GGA-PBEsol gives RbCdBr3 in Pm-3m an electron band mass of 0.15 mₑ.